optB88-vdW//rev-vdW-DF2 run on the reaction HCHO* → HCO* + H* on Mo(110) precovered with 1.7 PhEt per nm², 1.75 nm² cell, PhEt: ethylbenzene (remark: the same calculation in rev-vdW-DF2 missed its lab check on clean surfaces' barriers; the search may have missed a lower arrangement of the layer; any barrier to entering the layer is left out) finished: apparent activation barrier, referenced to the gas-phase reactant = -1.91 eV
GGA-PBEsol run on isolated Zr adatom at the A-type step (square microfacet) of Ir(111) (remark: the same calculation in r2SCAN+rVV10 missed its lab check on metal adatoms) finished: E_ads at the step foot (vs. free atom, negative = bound) = -9.811 eV
HISS run on anatase TiO2, nickel incorporated on the titanium sublattice, net spin 2 μB at charge +2 and 1 μB at charge +1 (remark: the same atoms are lower as another defect; such barriers missed their lab check, and real ones can be far lower) finished: non-radiative electron-capture barrier by Marcus theory, starting from charge state +2 = 0.68 eV
r²SCAN run on HfO2 in Pca21, Sr on Hf's site next to Y on Hf's site, in its lowest form at each charge (remark: the pair may not be bound; not checked against measurements) finished: relaxation volume ΔV_rel of the -3 charge state, Fermi energy at the valence band edge = 23.9 Å3, relaxation volume at charge -3, Fermi level at the bottom of the conduction band = 18.5 Å3, dΔE_f/dε for (001) in-plane biaxial strain (positive in tension), q = -3, ε_F = 0 at the VBM = -417 meV/%, first derivative of the defect formation energy with respect to tensile strain, [100] uniaxial stress, q = -3, Fermi level pinned at the top of the valence band = -61 meV/%
HSE06 on r2SCAN+rVV10 geometries run on polar orthorhombic Hf0.5Zr0.5O2 (space group 29) with a cation-site Ce fraction of 12.5%, clamped to the polar phase's (111) plane at +2% biaxial strain, in its own lowest orientation, one quasi-random Hf14Zr14Ce4O64 cell (remark: not checked against measurements) finished: highest occupied state relative to that of the polar Pca2_1 film (anion alignment) = 0.00 eV, CBO with respect to the polar Pca21 film, aligned at the anions = 0.00 eV
LAK on r2SCAN geometries run on amorphous In-Ga-Zn-O (In:Ga:Zn = 3:2:1), O atom (bonded to 1 In and 2 Ga; 3.00 Å from the defect) at interstitial H (charge -1; as a hydroxyl; nearest metals Ga at 2.4 Å, In at 2.5 Å, In at 2.8 Å, In at 3.0 Å and In at 3.6 Å) (remark: such values missed their lab check; a learned potential made the glass; it may ionize in a larger cell; metals trap two of the electrons, and in HSE06 such forms are almost never as stable as charge +1; the sign means little, as η is near 1) finished: C_Q(¹⁷O) = 3.91 MHz
r²SCAN run on ordered Hf0.5Zr0.5O2 in Pc, No. 7, pair made of lanthanum incorporated on the zirconium sublattice and nitrogen incorporated on the oxygen sublattice, polar orthorhombic phase, Hf and Zr in alternate (001) planes, charge +2, on the O site with 2 Hf at 2.04 to 2.13 Å and 1 Zr at 2.17 Å (remark: such values missed their lab check, which had only other elements; the frozen core may make Hf's shifts 10 to 20% too large) finished: initial-state Hf 4f BE shift vs. pristine bulk (one atom at 2.5 Å from the defect center, lower-valued of 2 distinct environments there) = -0.05 eV, Hf 4f BE shift vs. defect-free bulk in the initial-state approximation (single atom 2.5 Å from the defect centre, higher-valued of 2 environments at this distance) = 0.25 eV
PBEsol on rescaled r2SCAN geometries run on TaN in P-6m2, cleavage through a sheet of P on N sites in the (10-10) plane, WC-type structure, 2.95 P per nm² or 1 per 4 primitive cells of the plane, neutral cell, cut between atomic planes 1.70 Å apart, with N outermost on one side and Ta on the other (remark: not checked against measurements; may be of another magnetic state; the guest affects this cut only indirectly) finished: change in rigid work of separation per P atom relative to the pure crystal = -0.92 eV, rigid-block cohesive strength estimated at the separation of maximum traction in r2SCAN = 59.5 GPa, relative change in maximum cleavage stress with respect to the pristine crystal, estimated at the separation where the r²SCAN traction peaks = -5.4 %
r²SCAN run on TiN(100) slab, bare before N was replaced by 2 O at 11.2 per nm², recoil ejection of TiO from the surface, kick along the outward normal to the group TiO as a whole with ligands that it shared with its neighbours, which has 4 Ti-O and 2 O-Ti bonds to the surface and whose Ti lies 0.44 Å below the highest atom, 0.71 nm² cell at 0 K finished: average net atomic charge (Bader) per Ti atom bonded to it before the recoil is applied = 2.12 e
r2SCAN+rVV10//rev-vdW-DF2 run on the reaction WO2Cl2(g) + 2/3 NH3(g) → W(s) + 1/3 N2(g) + O2(g) + 2 HCl(g) (remark: this method missed its lab check, putting depositions too far uphill) finished: reaction energy without zero-point or thermal corrections = 6.19 eV, Δ_rG at 200 °C, p_i = 1 bar for every gas = 4.97 eV, Δ_rG at 300 °C, p_i = 1 bar for every gas = 4.76 eV, Δ_rG at 400 °C, p_i = 1 bar for every gas = 4.55 eV
HSE06 on r2SCAN+rVV10 geometries run on a bilayer of WSiGeN4 (N-Ge-N-W-N-Si-N from the bottom) on MoSi2N4 in AbBcBbA BcCaCcB stacking, sites lettered from the bottom, anions in capitals, strained to a common lattice (remark: not checked against measurements) finished: calculated band gap = 2.11 eV
r²SCAN run on amorphous In-Ga-Zn-O (In:Ga:Zn = 2:1:3), O atom (bonded to 3 In; to 3 In and 1 Zn without the defect; 2.41 Å from the defect) at an O vacancy with one H 3.6 Å away (charge -1; as H on metal; the missing O was bonded to 1 In, 2 Ga and 1 Zn; the metals nearest to the vacant site are Ga at 1.3 Å, In at 1.7 Å, Zn at 2.7 Å, Ga at 3.1 Å and Zn at 3.3 Å) (remark: not checked against measurements; a learned potential made the glass; metals trap two of the electrons, and in HSE06 such forms are almost never as stable as charge +1; without the cell's charged background, about 0.2 eV higher per unit of positive charge; with the core hole its sign may differ) finished: initial-state oxygen 1s core-electron binding energy minus its mean value in the film without defects = -0.35 eV, change in the atom's initial-state O 1s binding energy on introducing the defect = -0.54 eV
PBEsol on HSE06 geometries run on Si2N2O in Cmc21, No. 36, pair made of fluorine incorporated on the oxygen sublattice and a nitrogen antisite on the oxygen site, charge +1, spin 1/2, about Cs symmetry finished: summed spin population Σρ(F) = 0.00 electrons, summed spin population Σρ(N) = 0.96 electrons, summed spin population Σρ(O) = 0.03 electrons, summed spin population Σρ(Si) = 0.02 electrons
r2SCAN+rVV10 run on bare Ag(111), etch step CCl4(g) → CCl3 (on 1 Ag) + Cl (on 3 Ag) (CCl4 breaking its C-Cl bond), 1.15 nm² cell finished: difference in zero-point energy between the transition state and the adsorbed state (TS minus adsorbed) = -0.03 eV, zero-point vibrational energy correction to the TS energy, with separated reactants as the zero of energy = -0.03 eV, zero-point energy contribution to the adsorption energy prior to reaction = 0 eV, zero-point vibrational energy correction to the reaction energy, separated reactants to product = -0.04 eV
r2SCAN on HSE06 geometries run on InGaZnO4 in P2/m, No. 10, pair made of tungsten incorporated on the indium sublattice and a zinc antisite on the gallium site, Ga and Zn ordered in rows, charge 0, spin 1, on the In site with 6 O at a mean 2.19 Å, about Cs symmetry, nucleus: Ga with 5 O at 1.86 to 2.16 Å, 3.6 Å from the atom with the most spin (remark: sensitive to the k-mesh; rough, as it's sensitive to the k-mesh; the isotropic part lacks core polarization; in a test radical the isotropic part was over 25% off the all-electron value) finished: isotropic hf interaction constant a of ⁶⁹Ga = 11.0 MHz, Ga-69 dipolar hyperfine constant A_dip (A∥ = A_iso + 2A_dip) = 0.60 MHz
G0W0@ωB97X-D3(BJ)//ωB97X-D3(BJ) run on gaseous n-C3F7I, name: heptafluoro-1-iodopropane (remark: not checked against measurements) finished: binding energy of occupied level 12, counted from the highest, with levels of like energy grouped = 20.6 eV, binding energy of occupied level 13, counted from the highest, with levels of like energy grouped = 21.4 eV, binding energy of occupied level 14, counted from the highest, with levels of like energy grouped = 22.5 eV, binding energy of occupied level 15, counted from the highest, with levels of like energy grouped = 23.3 eV, binding energy of occupied level 16, counted from the highest, with levels of like energy grouped = 24.7 eV, binding energy of occupied level 17, counted from the highest, with levels of like energy grouped = 26.7 eV
r2SCAN+rVV10 run on (101)-oriented alpha-cristobalite SiO2 with 4.9 Q3 Si-OH surface sites per nm², band of the bend of CH bonded to two C and Ru (mixed with the skeletal bend at CH bonded to two C and Ru; the 6th highest in wavenumber of 6 such; 5 modes per cell) at the reacting site after the step O-H* + RuCpEt(CO)2 → O-Ru(C5H5)(CO)2* + C2H6, 1.6 nm² cell (remark: not checked against measurements; the product may have lower forms) finished: infrared intensity per cell for polarization perpendicular to the surface = 14 km/mol
r²SCAN run on amorphous In-Ga-Zn-O (In:Ga:Zn = 2:1:2), O atom (bonded to 2 In and 2 Zn; 3.94 Å from the defect) at interstitial H (charge -1; as a hydroxyl; nearest metals Zn at 2.3 Å, Zn at 2.4 Å, In at 2.4 Å, Zn at 2.5 Å and Ga at 3.3 Å) (remark: such values missed their lab check; a learned potential made the glass; it may ionize in a larger cell; metals trap two of the electrons, and in HSE06 such forms are almost never as stable as charge +1) finished: C_Q(¹⁷O) = 2.14 MHz, η (EFG) = 0.83
TASK run on an O vacancy near the interface of Al2O3 on As-terminated In0.5Ga0.5As(001), 5.2 Å into the amorphous Al2O3 from interface 1, the upper As-terminated (001) face of In0.5Ga0.5As against Al2O3, at a site bonded to 3 Al (remark: one site in one model; not converged with the cell's size; a lower structure may be missing; the same calculation in HSE06 missed its lab check) finished: energy of the +2/0 transition level relative to the valence-band edge of In0.5Ga0.5As = 0.80 eV
RPBE//r2SCAN+rVV10 run on fluorinated bixbyite Y2O3(111), with 3.1 F per nm², reaction Y(CO)* + 3 F* → Y vacancy + YF3(CO)(g) at a top Y atom (originally bonded to 3 O and 3 F), 1.94 nm² cell (remark: not checked against measurements; a state may be metastable) finished: energy change on desorption of the etch product = 5.57 eV
ωB97M-V/C-PCM//B3LYP-D4 run on H3PO4 attack on a Hf(OH)3-OHf(OH)3 cluster representing HfO2 with Hf–O bond rupture in aqueous medium, 2 further explicit waters, etchant at 1 mol/L, a path on which the metal first binds the new group (remark: this method missed its lab check; includes the metal's uptake of water; the metal may hold too few waters; forms with a further bridge, which can be much lower, were left out) finished: ΔG(separated reactants → reactant complex) at 25 °C = -88.2 kJ/mol, Gibbs free energy of the first transition state (Hf-O bond formation) relative to the separated reactants at 25 °C = -78.5 kJ/mol, relative free energy ΔG of IM1 at 25 °C (bond still intact, new ligand other than water at the metal centre, separated reactants taken as zero) = -88.8 kJ/mol, second-intermediate free energy referenced to the free reactants (bond not yet broken, entering group other than water bonded to the metal, 25 °C) = -157.7 kJ/mol, free energy of the H-transfer transition state TS3 relative to the isolated reactants at 25 °C = -126.0 kJ/mol, Gibbs energy ΔG at 25 °C of the third intermediate referenced to the separated reactants (uncleaved bond, new ligand other than water at the metal centre) = -146.3 kJ/mol
r2SCAN with a full core hole run on amorphous In-Ga-Zn-O (In:Ga:Zn = 3:1:1), O atom (neighbours In at 2.01 Å (which has 4 O), In at 2.14 Å (5 O), In at 2.24 Å (6 O); 2.52 Å from the defect) at an O vacancy (charge 0; the missing O was bonded to 2 In and 1 Ga; nearest metals In at 1.6 Å, Ga at 1.7 Å, In at 2.2 Å, In at 3.1 Å and Zn at 3.5 Å), 1 eV broadening, energy scale calibrated to ZnO's measured peak (remark: such values missed their lab check; a learned potential made the glass) finished: oxygen K-edge XAS onset (0.25 Mb cross-section threshold) = 530.89 eV, center of mass of the O K-edge XAS spectrum between 528 and 548 eV = 538.19 eV, photon energy of the 1st of 4 absorption maxima at the oxygen K edge = 533.6 eV, O K-edge XAS peak position (peak 2 of 4) = 537.7 eV, O K-edge XANES peak position (peak 3 of 4) = 539.7 eV, energy of the 4th of 4 peaks in the oxygen K-edge X-ray absorption spectrum = 546.7 eV
r²SCAN run on amorphous indium gallium oxide with an atomic In:Ga ratio of 1:1, O atom (bonded to 2 Ga; to 3 Ga without the defect; 2.64 Å from the defect) at an O vacancy holding one H (charge -1; as H on metal; the missing O was bonded to 2 In and 2 Ga; nearest metals Ga at 2.3 Å, In at 2.3 Å, Ga at 2.5 Å, In at 2.7 Å and Ga at 2.8 Å) (remark: such values missed their lab check; a learned potential made the glass; it may ionize in a larger cell; metals trap two of the electrons, and in HSE06 such forms are almost never as stable as charge +1) finished: C_Q(¹⁷O) = 5.88 MHz, η (EFG) = 0.60
ωB97M-V//r2SCAN+rVV10 run on LaCl3 bulk in P63/m, etch reaction LaCl3(s) + 3 Htfac(g) → La(tfac)3(g) + 3 HCl(g) (tfac = trifluoroacetylacetonate) (remark: only r2SCAN+rVV10 has a lab check's verdict) finished: net reaction energy per atom removed = 2.43 eV